Computed values

DD-PBE0 on HSE06 geometries run on beta-trisilicon tetranitride, Ag on the Si site, charge 0, spin 3/2, about Cs symmetry, nucleus: Si with 4 N at 1.67 to 1.75 Å, 3.61 Å from the atom with the most spin, mean of 2 alike (remark: the isotropic part lacks core polarization) finished: ²⁹Si isotropic hyperfine coupling constant = 3.76 MHz, anisotropic part b of the silicon-29 hyperfine interaction (where A∥ = a + 2b) = 0.22 MHz
r²SCAN+rVV10 run on an antiparallel bilayer of CdI2-type ZnBr2 on HfSe2 sliding from AbC AcB to AbC BaC stacking, sites lettered from the bottom, anions in capitals, strained to a common lattice (remark: not checked against measurements; rough, as the fitted sliding curve is poor) finished: interlayer sliding barrier, starting from the AbC AcB stacking = 16.22 meV per unit cell, sliding barrier per area out of AbC AcB stacking = 1.340 meV/Å^2, interlayer sliding barrier, starting from the AbC BaC stacking = 8.34 meV per unit cell
BEEF-vdW on rev-vdW-DF2 geometries run on unfunctionalized GaN(10-10), ordered monolayer of the carboxylic acid C5H10O2 (R-COOH → RCOO* + H*, R = butyl, H* on a surface anion), 4.06 molecules per nm², 2 per cell (remark: not checked against measurements) finished: SAM formation energy per molecule vs the unfunctionalized surface and gas-phase precursor (negative if exothermic) = -3.12 eV
HSE06-D3(BJ)//r²SCAN+rVV10 run on α-cristobalite SiO2(101) at a hydroxyl coverage of 4.9 nm⁻² (one OH per silanol Si), reaction O-WF5* + AcOH → O-WF4(OAc)* + HF (co-reactant's ligand exchange; following O-H* + WF6 → O-WF5* + HF; the grafted W is bonded to one O of the surface), 1.63 nm² cell finished: position of the reacted slab's lowest empty electronic state relative to E_vac after release of any product gas = -4.58 eV
binary-encounter-Bethe (BEB) theory on G0W0 levels//ωB97X-D3(BJ) run on gaseous NiF(iPr-amd), name: (N,N'-diisopropylacetamidinato)fluoronickel (remark: not checked against measurements) finished: σ_ion (total, electron impact, 10 eV) = 0.296 Å², σ_ion (total, electron impact, 12 eV) = 0.856 Å², σ_ion (total, electron impact, 15 eV) = 3.19 Å², σ_ion (total, electron impact, 20 eV) = 9.12 Å², σ_ion (total, electron impact, 30 eV) = 18.4 Å², σ_ion (total, electron impact, 50 eV) = 27.0 Å²
r2SCAN meta-GGA run on Sn diffusion in bulk fcc Ir (remark: this method missed its lab check) finished: excess energy of Sn on a substitutional site over the most favorable Sn configuration there = 0.00 eV, energy of the Sn–vacancy complex on Ir sites above the most stable Sn configuration there = 1.21 eV
r2SCAN meta-GGA run on rhenium [#194], free-standing 1.19 nm thick (10-10) film, 10 atomic layers, both faces Re-terminated and cut 0.80 Å above the next layer, 300 K, current along [0001] (remark: not checked against measurements) finished: ballistic conductance per unit width = 16.3 G₀/nm, Sharvin conductance per unit cross section G_Sh/A = 1.06 ×10¹⁵ S/m², Sharvin conductance per unit area relative to the bulk value = 0.698, electrical conductivity normalized to the bulk value for the same constant relaxation time = 0.458
HSE06 (relaxed in HSE06) + transition-state theory with r²SCAN prefactors run on H interstitial in amorphous In-Ga-Zn-O (In:Ga:Zn = 1:1:4), 156-atom sample no. 6 (remark: a learned potential made the glass; the activation energy is too high, to judge by measurements) finished: log10 D_0 (cm²/s), q = +1, 100–400 °C = -0.9
r2SCAN meta-GGA run on indium gallium zinc oxide [#10], W on the In site neighboring the Ga vacancy, with its cations ordered, on the In site with 6 O neighbours at a mean 2.19 Å, net spin 0 μB at charge 0 and 1 μB at charge -1, in a metastable form at charge 0 (remark: the same atoms are lower as another defect; one charge would lose its carrier to a band; this method missed its lab check) finished: (0/−) thermodynamic transition level above the valence band edge = 2.08 eV, (0/−) thermodynamic transition level below the conduction band edge = -0.28 eV
ωB97M-V/C-PCM//B3LYP-D4 run on aqueous cleavage of the Si-O bond of Si(OH)3-OC(O)CH3 (a cluster model of deposited SiO2) by OH⁻, 3 further explicit waters, etchant at 1 mol/L, associative path (remark: this method missed its lab check; the change with temperature is unreliable) finished: base-10 logarithm of the per-bond Eyring rate in s⁻¹ at 80 °C and an etchant concentration of 1 mol L⁻¹ = 5.1
optB86b-vdW on r²SCAN geometries run on OsAl [#221], vacancy-mediated Be diffusion, on Al's site, paired with a vacancy of Al, rich limits set by the pure elements or spontaneous vacancies, ignoring other compounds (remark: the same calculation in r2SCAN missed its lab check; an upper bound; diffusion in real samples may be far faster) finished: Os-rich activation energy for diffusion via equilibrium vacancies = 5.59 eV, Al-rich activation energy for diffusion via equilibrium vacancies = 6.32 eV
r²SCAN on r²SCAN+rVV10 geometries run on unsupported 8-cation-layer (101) slab cleaved from ferroelectric o-Hf0.5Zr0.5O2 (Pca21), polar axis c, Hf and Zr in alternate planes, with 1 × (O replaced by NH) on each face per 37 Å² cell (remark: not checked against measurements; includes the effect of the field from its faces' net charge; the bare film is only metastable; it may have no barrier to the lower form; only metastable) finished: reaction energy relative to the bare film per O replaced by NH, with NH3 consumed and H2O released (negative if favorable) = 1.015 eV